iridium (Fm-3m, #225), (7 7 -1) facet, unreconstructed (110) vicinal
functional: RPBE on rescaled PBEsol geometries
remark: not checked against measurements
work function: 4.84 eV

outward diffusion of F at the Al-terminated θ-CuAl2(001) surface, 1.4 F atoms/nm², from its most stable site up to 2.15 Å deep to that on the surface
functional: rev-vdW-DF2
remark: not checked against measurements
overall barrier (without zero-point energy): 0.75 eV
zero-point correction to the barrier: -0.03 eV
rate prefactor (300 °C): 9.6e+12 s⁻¹